DFT results

At the a thermal average over PBEsol's bands (fitted to HSE06's, with spin-orbit coupling) level, indium monoselenide [R3m] shows an electron conductivity effective mass (HSE06) of 0.125 m0.
At the phonons alone in r2SCAN, at 300 K level, Y5RhAu9 [Cm] shows an electron mean free path λ at 300 K (r2SCAN) of 10.2 nm.
At the r2SCAN+U level, Ti3O5 [C2/m] shows a net magnetization of 0.0 μ_B/atom.
At the Boltzmann equation in r2SCAN level, BeAl2GeN4 [Pmn21] (temperature: 300, grain: 20) shows an average lattice thermal conductivity at 300 K from the Boltzmann transport equation with r2SCAN of 77.40 W m-1 K-1, a minimum over directions of the lattice thermal conductivity κ_l at 300 K from r2SCAN Boltzmann transport of 74.84 W m-1 K-1, a max/min LTC anisotropy at 300 K (DFT-r2SCAN + BTE) of 1.05, a mean relative phonon linewidth at 300 K (BTE, r2SCAN) of 0.27 %, a r2SCAN BTE coherent share of κ_lat at 300 K of 0.24 % and an isotropically averaged lattice contribution to the thermal conductivity for a crystallite size of 20 nm at 300 K (DFT, r2SCAN) of 11.0 W m-1 K-1.